First-principles data

Br2 Sr2 Te1 (P-3m1, #164) was studied in HSE06+D3(BJ), where its calculated widest band gap in the vicinity of the Fermi level equals 3.743 eV and its calculated energy separation between the highest filled and lowest empty states equals 3.743 eV. In experiments on undoped Al2 O3 (phase not stated), the band gap is 9.2 eV. A neutral O vacancy (site 1 of 9) in Al2 O3 (Pm, #6) (30-atom supercell) was studied in hybrid DFT (HSE06), where its calculated widest band gap in the vicinity of the Fermi level equals 4.115 eV and its calculated energy separation between the highest filled and lowest empty states equals 4.115 eV. Within DFT-LDA, Ag6TaNbTe8 (P-4m2) is found to have a calculated widest band gap in the vicinity of the Fermi level of 1.019 eV and a calculated energy separation between the highest filled and lowest empty states of 1.019 eV. A neutral Ca vacancy in Ca2 O4 Ti1 (Fddd, #70) (28-atom supercell) was studied in hybrid DFT (HSE06) (remark: doubtful: the run may have ended in a false, metastable or unconverged electronic or spin state), where its calculated widest band gap in the vicinity of the Fermi level equals 4.280 eV, its calculated energy separation between the highest filled and lowest empty states equals 0.000 eV and its highest spin moment of any atom equals 0.404 μB. Experimentally, undoped Ga2S3 (Cc) has a band gap of 3.2 eV. Within hybrid DFT (HSE06), Be incorporated on the Ga sublattice (site 2 of 2) in monoclinic Ga$_{2}$S$_{3}$ (site fraction 1/12) is found to have a calculated widest band gap in the vicinity of the Fermi level of 2.514 eV, a calculated energy separation between the highest filled and lowest empty states of 0.000 eV and a highest spin moment of any atom of 0.190 μB. N incorporated on the O sublattice (next to 2 Ca and 4 Sr) in Ca1 O2 Sr1 (P4/mmm, #123) (site fraction 1/16) was studied in hybrid DFT (HSE06) (remark: doubtful: the run may have ended in a false, metastable or unconverged electronic or spin state), where its calculated widest band gap in the vicinity of the Fermi level equals 2.848 eV and its calculated energy separation between the highest filled and lowest empty states equals 0.000 eV. Within TASK, Pb incorporated on the Ga sublattice (site 1 of 3) in Al4 As1 Ga3 P6 (Cm, #8) (site fraction 1/9) is found to have a calculated widest band gap in the vicinity of the Fermi level of 1.548 eV and a calculated energy separation between the highest filled and lowest empty states of 0.000 eV. Within DFT (r2SCAN), a neutral Ga vacancy (site 2 of 4) in In2Ga4P5Sb (Cm) (36-atom cell) is found to have a calculated widest band gap in the vicinity of the Fermi level of 1.068 eV and a calculated energy separation between the highest filled and lowest empty states of 0.000 eV. Within HSEsol, a neutral Ga vacancy (site 1 of 2) in InGa2Al4N7 (R3m) (42-atom cell) (remark: doubtful) is found to have a calculated widest band gap in the vicinity of the Fermi level of 0.735 eV. TaNb7As3P5 (C2) was studied in B3PW91 (remark: doubtful), where its calculated widest band gap in the vicinity of the Fermi level equals 0.541 eV and its calculated energy separation between the highest filled and lowest empty states equals 0.541 eV. I substituting for Br (site 1 of 3) in C6NH6Br3 (P21/m) (1 in 6) was studied in rev-vdW-DF2, where its calculated widest band gap in the vicinity of the Fermi level equals 3.353 eV and its calculated energy separation between the highest filled and lowest empty states equals 3.353 eV. Within HISS, a neutral Zn-on-Ti antisite defect (site 2 of 2) in Mn1 O6 Ti2 Zn1 (R3, #146) (40-atom supercell) (remark: doubtful) is found to have a calculated widest band gap in the vicinity of the Fermi level of 2.429 eV.